First-principles data

* SnBF4 (P21/c): r2SCAN meta-GGA reflectance (450 nm) 37 %, reflectance (550 nm) 38 %, reflectance (633 nm) 30 %, reflectance (650 nm) 29 %
* Er7Ni2Te2 (Imm2): r2SCAN meta-GGA reflectance (450 nm) 41 %, reflectance (550 nm) 41 %, reflectance (633 nm) 46 %, reflectance (650 nm) 47 %
* Bi2Cu2ScO4S2 (I4/mmm): r2SCAN+rVV10 reflectance (450 nm) 22 %, reflectance (550 nm) 25 %, reflectance (633 nm) 21 %, reflectance (650 nm) 20 %
* LaW2B6 (Immm): r2SCAN meta-GGA reflectance (450 nm) 44 %, reflectance (550 nm) 49 %, reflectance (633 nm) 53 %, reflectance (650 nm) 54 %
* MnPtCuGa (F-43m): r2SCAN meta-GGA reflectance (450 nm) 34 %, reflectance (550 nm) 45 %, reflectance (633 nm) 48 %, reflectance (650 nm) 49 %
* SrAg8Ga4 (I4/mmm): r2SCAN meta-GGA reflectance (450 nm) 71 %, reflectance (550 nm) 74 %, reflectance (633 nm) 74 %, reflectance (650 nm) 74 %
* NbMnPd2 (P4/mmm): r2SCAN meta-GGA reflectance (450 nm) 64 %, reflectance (550 nm) 62 %, reflectance (633 nm) 58 %, reflectance (650 nm) 57 %
* Zr2Ir2In (P4/mbm): r2SCAN meta-GGA reflectance (450 nm) 47 %, reflectance (550 nm) 52 %, reflectance (633 nm) 52 %, reflectance (650 nm) 52 %